Simulation summary

Q: What does r²SCAN give for HfZrO$_4$ in Pm?
A: The Debye temperature from elastic wave velocities is 494.9 K.

Task: estimate the PBEsol+D3(BJ) result for rocksalt CsH.
Answer: Voigt–Reuss–Hill shear modulus 8.30 GPa, Young's modulus (Voigt–Reuss–Hill average) 20.11 GPa, stiffness matrix element C11 33.62 GPa, stiffness matrix element C12 0.58 GPa and stiffness matrix element C44 5.04 GPa